Computed values

When CuKS$_{4}$Y$_{2}$ (No. 63) is calculated with PBEsol, the net moment is 0.00 μB/atom.
When FeGaO$_{5}$P (No. 12) is calculated with r²SCAN, the net moment is 0.00 μB/atom.
When H$_{3}$LuO$_{3}$ (No. 6) is calculated with r2SCAN+D4, the net moment is 0.00 μB/atom.
We ran r²SCAN on KNbO$_{6}$W (No. 3) and found that its net moment is 0.00 μB/atom.
We ran HSEsol on GeTe$_{2}$ (No. 33) and found that its net moment is 0.00 μB/atom.
We ran r²SCAN on Zn (No. 166) and found that its net moment is 0.00 μB/atom.
We ran r2SCAN+rVV10 on Tl2PtSnS4 (I4/mcm) and found that its net moment is 0.00 μB/atom.
We ran PBEsol on NiO$_{6}$V$_{2}$ (No. 14) and found that its net moment is 0.00 μB/atom.
We ran r²SCAN on CoReSi (No. 74) and found that its net moment is 0.00 μB/atom.
We ran r²SCAN on AuFe$_{2}$Mn$_{2}$Zn (No. 129) and found that its net moment is 0.00 μB/atom.
When famatinite Cu$_{3}$S$_{4}$Sb (No. 121) is calculated with PBE, the net moment is 0.00 μB/atom.
When CoSSe (No. 198) is calculated with r²SCAN, the net moment is 0.33 μB/atom.
When PaRb$_{2}$Se$_{6}$Ta (No. 194) is calculated with r2SCAN+rVV10, the net moment is 0.00 μB/atom.
We ran PBE on BIr$_{3}$Sc (No. 221) and found that its net moment is 0.00 μB/atom.
We ran LDA on Pt$_{4}$RbSr (No. 65) and found that its net moment is 0.00 μB/atom.
We ran PBE on Ba2Bi2O5 (P21/c) and found that its net moment is 0.00 μB/atom.
We ran r2SCAN+U on FO$_{4}$V$_{3}$ (No. 9) and found that its net moment is 0.00 μB/atom.
We ran PBEsol on B$_{4}$C$_{5}$Ta$_{6}$Zr (No. 166) and found that its net moment is 0.00 μB/atom.
We ran PBE on CaMg2Pt (Cmcm) and found that its net moment is 0.00 μB/atom.
We ran r2SCAN+U on Fe$_{2}$O$_{13}$V$_{4}$ (No. 83) and found that its net moment is 0.00 μB/atom.
We ran r2SCAN+rVV10 on Cl$_{4}$NaTi (No. 14) (remark: the magnetic order is undecided) and found that its net moment is 0.17 μB/atom.
When AgO$_{3}$Ta (No. 167) is calculated with HSE06, the net moment is 0.00 μB/atom.
We ran r²SCAN on B$_{3}$FeHf (No. 63) and found that its net moment is 0.00 μB/atom.
We ran PBE on VSiSb (P4/nmm) and found that its net moment is 0.00 μB/atom.
When As$_{2}$Mn$_{2}$Na (No. 99) is calculated with r²SCAN, the net moment is 0.00 μB/atom.
We ran r²SCAN on CoMn$_{2}$Pt$_{4}$ (No. 10) and found that its net moment is 0.00 μB/atom.
When F$_{2}$Ga$_{2}$O$_{5}$S (No. 9) is calculated with r²SCAN, the net moment is 0.00 μB/atom.
When Tl2CoBr4 (P21/m) is calculated with r2SCAN+rVV10, the net moment is 0.00 μB/atom.
We ran r2SCAN+U on CuFe$_{2}$Na$_{3}$O$_{6}$ (No. 164) (remark: the magnetic order is undecided) and found that its net moment is 0.00 μB/atom.
We ran r²SCAN on K2NiF4-type CdCl$_{4}$Cs$_{2}$ (No. 139) and found that its net moment is 0.00 μB/atom.
We ran r2SCAN+rVV10 on NaO$_{2}$Y (No. 156) and found that its net moment is 0.00 μB/atom.
We ran r2SCAN+rVV10 on BaCsSb (No. 62) and found that its net moment is 0.00 μB/atom.